Computed values

ordered Hf3In0.75Al0.25 (space group P4/mmm, tetragonal) was studied in r2SCAN, where its zz component of the Al electric-field-gradient tensor in its principal axis system equals -0.33 ×10²¹ V/m², its Al-site field-gradient asymmetry parameter equals 0.00, its unsigned quadrupole coupling constant (QCC) of Al equals 1.17 MHz and its highest pure quadrupole resonance frequency of aluminum equals 0.352 MHz.
K2Pu2HfSe6 (space group C2/m, monoclinic) was studied in r2SCAN+rVV10, where its zz component of the K electric-field-gradient tensor in its principal axis system equals -1.31 ×10²¹ V/m², its K-site field-gradient asymmetry parameter equals 0.19, its unsigned quadrupole coupling constant (QCC) of K equals 1.91 MHz, its highest pure quadrupole resonance frequency of potassium equals 0.959 MHz, its zz component of the Hf electric-field-gradient tensor in its principal axis system equals -2.38 ×10²¹ V/m² and its Hf-site field-gradient asymmetry parameter equals 0.87.
Within r2SCAN, CsIrP4O12 (space group P21, monoclinic) is found to have a zz component of the Cs electric-field-gradient tensor in its principal axis system of -7.72 ×10²¹ V/m², a Cs-site field-gradient asymmetry parameter of 0.97, an unsigned quadrupole coupling constant (QCC) of Cs of 0.640 MHz and a highest pure quadrupole resonance frequency of cesium of 0.123 MHz.
Within r2SCAN, ScAg4Sn (space group P6/mmm, hexagonal) is found to have a zz component of the Sc electric-field-gradient tensor in its principal axis system of -3.57 ×10²¹ V/m², a Sc-site field-gradient asymmetry parameter of 0.00, an unsigned quadrupole coupling constant (QCC) of Sc of 19.0 MHz, a highest pure quadrupole resonance frequency of scandium of 4.07 MHz, a zz component of the Ag electric-field-gradient tensor in its principal axis system of 1.76 ×10²¹ V/m² and an Ag-site field-gradient asymmetry parameter of 0.00.
PaCl4F (space group I4/m) was studied in r2SCAN+rVV10, where its zz component of the Pa electric-field-gradient tensor in its principal axis system equals 12.5 ×10²¹ V/m², its Pa-site field-gradient asymmetry parameter equals 0.00, its zz component of the Cl electric-field-gradient tensor in its principal axis system equals 3.74 ×10²¹ V/m², its Cl-site field-gradient asymmetry parameter equals 0.69, its unsigned quadrupole coupling constant (QCC) of Cl equals 7.39 MHz and its highest pure quadrupole resonance frequency of chlorine equals 3.98 MHz.
NdRh3C (space group Pm-3m, cubic) was studied in r2SCAN, where its zz component of the Nd electric-field-gradient tensor in its principal axis system equals 0.00 ×10²¹ V/m², its zz component of the Rh electric-field-gradient tensor in its principal axis system equals -0.26 ×10²¹ V/m², its Rh-site field-gradient asymmetry parameter equals 0.00 and its zz component of the C electric-field-gradient tensor in its principal axis system equals 0.00 ×10²¹ V/m².
Cr2RhIr (space group Pmm2, orthorhombic) was studied in r2SCAN, where its zz component of the Rh electric-field-gradient tensor in its principal axis system equals -2.02 ×10²¹ V/m² and its Rh-site field-gradient asymmetry parameter equals 0.37.
MnSnSb (space group Fmmm) was studied in r2SCAN, where its zz component of the Mn electric-field-gradient tensor in its principal axis system equals -0.73 ×10²¹ V/m², its Mn-site field-gradient asymmetry parameter equals 0.02, its unsigned quadrupole coupling constant (QCC) of Mn equals 5.79 MHz, its highest pure quadrupole resonance frequency of manganese equals 1.74 MHz, its zz component of the Sn electric-field-gradient tensor in its principal axis system equals -14.1 ×10²¹ V/m² and its Sn-site field-gradient asymmetry parameter equals 0.10.
TbNb6Sn6 (space group P6/mmm, hexagonal) was studied in r2SCAN, where its zz component of the Nb electric-field-gradient tensor in its principal axis system equals -11.0 ×10²¹ V/m², its Nb-site field-gradient asymmetry parameter equals 0.93, its unsigned quadrupole coupling constant (QCC) of Nb equals 85.3 MHz and its highest pure quadrupole resonance frequency of niobium equals 13.2 MHz.
VCrAlC (space group P63mc, hexagonal) was studied in r2SCAN, where its zz component of the C electric-field-gradient tensor in its principal axis system equals 0.29 ×10²¹ V/m² and its C-site field-gradient asymmetry parameter equals 0.89.
Pd2CuAl3 (space group P-3m1) was studied in r2SCAN, where its zz component of the Pd electric-field-gradient tensor in its principal axis system equals 0.28 ×10²¹ V/m², its Pd-site field-gradient asymmetry parameter equals 0.00, its unsigned quadrupole coupling constant (QCC) of Pd equals 4.52 MHz, its highest pure quadrupole resonance frequency of palladium equals 1.36 MHz, its zz component of the Cu electric-field-gradient tensor in its principal axis system equals -0.37 ×10²¹ V/m² and its Cu-site field-gradient asymmetry parameter equals 0.00.
TlPt3O4 (space group Fm-3m, cubic) was studied in r2SCAN, where its zz component of the O electric-field-gradient tensor in its principal axis system equals -8.09 ×10²¹ V/m², its O-site field-gradient asymmetry parameter equals 0.00, its unsigned quadrupole coupling constant (QCC) of O equals 5.01 MHz and its highest pure quadrupole resonance frequency of oxygen equals 1.50 MHz.
Within r2SCAN, Ca3Rh4Ga4 (space group I-43m) is found to have a zz component of the Ca electric-field-gradient tensor in its principal axis system of -5.32 ×10²¹ V/m², a Ca-site field-gradient asymmetry parameter of 0.00, an unsigned quadrupole coupling constant (QCC) of Ca of 5.25 MHz, a highest pure quadrupole resonance frequency of calcium of 1.12 MHz, a zz component of the Rh electric-field-gradient tensor in its principal axis system of -4.91 ×10²¹ V/m² and a Rh-site field-gradient asymmetry parameter of 0.00.
cubic potassium hexabromotellurate (space group Fm-3m, cubic) was studied in r2SCAN+rVV10, where its zz component of the K electric-field-gradient tensor in its principal axis system equals 0.00 ×10²¹ V/m², its zz component of the Te electric-field-gradient tensor in its principal axis system equals 0.00 ×10²¹ V/m², its zz component of the Br electric-field-gradient tensor in its principal axis system equals 35.3 ×10²¹ V/m², its Br-site field-gradient asymmetry parameter equals 0.00, its unsigned quadrupole coupling constant (QCC) of Br equals 263 MHz and its highest pure quadrupole resonance frequency of bromine equals 132 MHz.
Within r2SCAN+U, Cs2RbCu2F7 (space group I4/mmm, tetragonal) is found to have a zz component of the Cs electric-field-gradient tensor in its principal axis system of 1.84 ×10²¹ V/m², a Cs-site field-gradient asymmetry parameter of 0.00, an unsigned quadrupole coupling constant (QCC) of Cs of 0.152 MHz, a highest pure quadrupole resonance frequency of cesium of 0.033 MHz, a zz component of the Rb electric-field-gradient tensor in its principal axis system of -0.33 ×10²¹ V/m² and a Rb-site field-gradient asymmetry parameter of 0.00.
tungsten diphosphide (WP2) (space group C2/m, monoclinic) was studied in r2SCAN, where its zz component of the W electric-field-gradient tensor in its principal axis system equals 17.8 ×10²¹ V/m² and its W-site field-gradient asymmetry parameter equals 0.31.